First-principles data

Calculations on the (010) surface of Rb2P2MnS6 (P21/c) (6.1 Å film) with GAM yield a magnetic moment per atom of 0.45 μ_B/atom.